At the WC+SOC level, NbRuIrMo in Pmmm shows a density of states within about 0.2 eV of the Fermi level of 1.019 states/eV per atom and a mean Fermi velocity of 5.075 10⁵ m/s. According to PET-MAD-S 1.6 (machine-learned potential), Cd2MgSe3 in No. 186 has a volume of 28.0 Å³ per atom. According to r²SCAN, Al3Rh2Mn in No. 123 (remark: doubtful) has a shear modulus (Hill average) of 100.4 GPa, a Young's modulus (Hill average) of 247.9 GPa, an elastic constant C11 of 301.7 GPa, an elastic constant C12 of 71.02 GPa, an elastic constant C13 of 116.8 GPa and an elastic constant C33 of 199.5 GPa. At the optB86b-vdW level, Cu2CdGeSeTe3 in Cm (remark: doubtful: it includes the strain energy of another functional's geometry) shows an energy of formation of -0.16 eV per atom. At the r²SCAN+SOC level, Al9Nb2Ti in No. 69 (7.5 GPa) shows a volume of 14.9 Å³ per atom. At the rVV10 level, Cu3Nb in No. 221 shows a lowest optical phonon at the zone centre (negative if imaginary) of 90.24 cm⁻¹. At the PET-MAD-S 1.6 (machine-learned potential) level, BaSnF6 (barium hexafluorostannate) in No. 166 shows a volume of 15.1 Å³ per atom. According to vdW-DF2, RhMo2 in No. 139 has a calculated band gap of 0.00 eV. At the r²SCAN level, CdPd6Hf in No. 123 shows a density of 12.15 g/cm³, a mean distance to the nearest neighbour of 2.795 Å, a lattice constant a of 3.974 Å, a lattice constant c of 8.042 Å and a mean distance from the Cd site to its 12 nearest neighbours of 2.845 Å. According to PET-OMAD-S (machine-learned potential), Pb3Ge2Se2Te3 in No. 160 has a volume of 28.3 Å³ per atom. According to PBEsol, Rb2HOBr in No. 11 (+1% [001] uniaxial strain, lateral dimensions fixed) has a calculated smallest direct gap of 3.421 eV. According to HSE06+D3(BJ), BiSb3P4Se4 in No. 1 has a calculated band gap of 1.36 eV.